DFT results

crystal, space group, case, functional, cleavage energy [J m⁻²]
PbSnO2, P4mm, "sheet, 2 layers", rev-vdW-DF2, 0.56